Simulation summary

DFT-PBEsol run on ZrTiSi4 in F222, (110) surface, 8.5 Å film finished: E_surf = 2.26 J m-2
DFT-PBEsol run on dinickel boride in I4/mcm, (1 0 1) face, 8.0 Å thick film finished: E_surf = 2.66 J m-2
DFT-r2SCAN run on RuAl2 in I4/mmm, (110) surface, 4.5 Å film finished: E_surf = 1.96 J m-2
vdW-DF-cx run on MoSi2-type Au2Al, (0 0 1) face, 4.4 Å thick film finished: E_surf = 1.63 J m-2
PET-OMAD-S (machine-learned potential) run on HfTi3N4 in C2/m, (010) surface, 4.6 Å film finished: E_surf = 3.08 J m-2
DFT-PBEsol run on In in Im-3m, (001) surface, 9.3 Å film finished: E_surf = 0.51 J m-2 [expt.: In (I4/mmm): mean surface energy 0.63 J/m² (generally measured just below the melting point)]
DFT (LDA) run on Hf2Zr2C3N in R-3m, (11-20) surface, 8.2 Å film (remark: doubtful: it includes the strain energy of another functional's geometry) finished: E_surf = 3.79 J m-2
DFT-PBE run on InGaN2 in Pmc21, (0 1 0) face, 17.7 Å thick film finished: E_surf = 1.37 J m-2
SevenNet-l3i5 (machine-learned potential) run on monoclinic sodium hydroxide in P21/m, (0 1 0) face, 8.4 Å thick film (remark: doubtful) finished: E_surf = 0.40 J m-2
PET-MAD-S 1.6 (machine-learned potential) run on Sb4SeTe5 in C2/m, (0 1 0) face, 8.5 Å thick film finished: E_surf = 0.22 J m-2
WC run on B2 ScCd, (1 1 0) face, 9.9 Å thick film (remark: doubtful: it includes the strain energy of another functional's geometry) finished: E_surf = 1.28 J m-2
DFT (LDA) run on sodium chromium disulfide in P-3m1, (11-20) face, 3.5 Å thick film (remark: doubtful: it includes the strain energy of another functional's geometry) finished: E_surf = 0.77 J m-2
DFT-PBEsol run on Ni2GeSi in P21/m, (0 0 1) face, 11.3 Å thick film finished: E_surf = 1.65 J m-2
PET-OMat-S (machine-learned potential) run on CoAg in R-3m, (10-10) surface, 5.4 Å film finished: E_surf = 1.06 J m-2
WC run on palladium ditelluride in P-3m1, (10-10) face, 14.2 Å thick film (remark: doubtful: it includes the strain energy of another functional's geometry) finished: E_surf = 0.65 J m-2
DFT-PBEsol run on LaAlH6 in R-3m, (11-20) face, 6.4 Å thick film finished: E_surf = 0.54 J m-2